Crystal	Space group	System	Method	Remark	Surface energy per unit area [J m-2]
TaTl$_{3}$S$_{4}$(310)	I-43m, #217	-	DFT (r2SCAN)	perhaps lowered by a distortion	0.2
Cd4OF6	P42/nmc	(100) surface	DFT (r2SCAN)	-	0.7
ZrNb3In2C2	P3m1	(01-11) surface	DFT (r2SCAN)	-	1.9
ZrSiO4	I41/amd	(110) surface	DFT (r2SCAN)	-	1.4
NdLiSb$_{2}$(102)	P4/nmm, #129	-	DFT (r2SCAN)	-	0.7
CuGe$_{2}$As$_{3}$(010)	Cc, #9	-	DFT (r2SCAN)	-	0.7
SnS$_{2}$(210)	Fd-3m, #227	-	r2SCAN+rVV10	-	0.5
Nb2NiSi2	P4/mbm	(221) surface, no spin	DFT (r2SCAN)	-	2.0
rhombohedral perovskite AlBiO$_{3}$(0001)	-	-	r2SCAN+rVV10	-	1.5
In4Sb3P	P-43m	(110) surface	r2SCAN+rVV10	-	0.6
BeHg$_{3}$Se$_{4}$(110)	I-42m, #121	-	DFT (r2SCAN)	-	0.2
MgCdGe2P4	I-4	(103) surface	DFT (r2SCAN)	-	0.8